Computed values

Ga₂Cu₂ScMg (112̄0) surface in P3̄m1, trigonal, 6.4 Å film
functional: r2SCAN
mean distance to the nearest neighbour: 2.559 Å
distance between the film's outermost nuclei: 4.753 Å
shortest distance between two atoms: 2.433 Å

TiZr₃S₈ in R3̄m, rhombohedral, 2D slab, 1 layer
functional: HSE06+D3
mean distance to the nearest neighbour: 2.486 Å
height between the outermost atoms: 2.924 Å
lattice constant a: 7.206 Å